Simulation summary

We ran rev-vdW-DF2 on Se incorporated on the S sublattice (Se<sub>S</sub>) in 2H-TaS<sub>2</sub> in P6<sub>3</sub>/mmc (1 of 16 replaced) (remark: doubtful) and found that its density of states within about 0.4 eV of the Fermi level is 0.604 states/eV per atom.
When a neutral Mo-on-Zr antisite (site 2 of 2) in ZrMoS3Te in P3m1 (36-atom cell) is calculated with DFT-LDA, the density of states within about 0.4 eV of the Fermi level is 0.297 states/eV per atom.
When In incorporated on the Si sublattice (In<sub>Si</sub>) (site 2 of 2) in trigonal SnSi<sub>2</sub>Ge<sub>3</sub> in P3m1 (1 of 8 replaced) is calculated with r²SCAN, the density of states within about 0.4 eV of the Fermi level is 0.125 states/eV per atom.
We ran GGA-PBEsol on TiTaO4 in P21/c and found that its density of states within about 0.4 eV of the Fermi level is 0.467 states/eV per atom, its spin polarisation near the Fermi level is 58.55 % and its largest spin moment on one atom is 0.747 μB.
We ran DFT-LDA on hexagonal VSeS in P-6m2 and found that its density of states within about 0.4 eV of the Fermi level is 0.598 states/eV per atom, its spin polarisation near the Fermi level is -10.57 % and its largest spin moment on one atom is 0.823 μB.
We ran GGA-PBEsol on cubic Cd<sub>4</sub>TeS<sub>3</sub> in Pm-3m and found that its density of states within about 0.4 eV of the Fermi level is 0.158 states/eV per atom.
We ran r²SCAN+rVV10 on Bi incorporated on the Mo sublattice (Bi<sub>Mo</sub>) (site 2 of 3) in a sheet of tantalum molybdenum selenide TaMo<sub>3</sub>Se<sub>8</sub> (1 of 9 replaced) and found that its density of states within about 0.4 eV of the Fermi level is 0.333 states/eV per atom.
We ran r²SCAN on Mg3Al2Cd2 in Cm and found that its density of states within about 0.4 eV of the Fermi level is 0.356 states/eV per atom.